r2SCAN run on GaCu3 (Pm-3m, cubic) finished: λ_dip (reflectance) = 600 nm, dip reflectance = 64 %
r2SCAN run on Zn2Au5 (C2/c, monoclinic) finished: first-neighbor distance r(Au–Zn) = 2.70 angstrom
r2SCAN run on Ga3RuEr (Pm-3m, cubic) finished: unscreened Drude plasma frequency ħω_p = 3.65 eV, lowest volume plasmon energy Ep = 16.95 eV, αs (opaque sample) = 46 %, visible transmittance T_vis at a film thickness of 10 nm = 20 %, average interband ε₂ between 800 and 2500 nm = 22
r2SCAN shifted to the HSE06 gap run on ScCsF4 (Pmmn, orthorhombic) finished: direct absorption onset at α = 1 μm⁻¹ = 9.14 eV, calculated offset of the absorption onset above the band gap = 0.55 eV, direct absorption onset at α = 10 μm⁻¹ = 9.31 eV, direct contribution to the absorption coefficient at 589 nm = 0.00 per μm, ideal solar cell efficiency η (thickness L = 0.5 μm, direct absorption) = 0.0 %